Na₃Sc₂V₃O₁₂ (Ia3̄d) by r2SCAN+U → bulk modulus B0 80 GPa
MnCo10Ga4Al5 (I4/m) by r2SCAN meta-GGA → bulk modulus B0 178 GPa
CsNa2 (Fd-3m) by r2SCAN meta-GGA → bulk modulus B0 4 GPa
Ti12Co14Al33 (P4/mmm) by r2SCAN meta-GGA → bulk modulus B0 148 GPa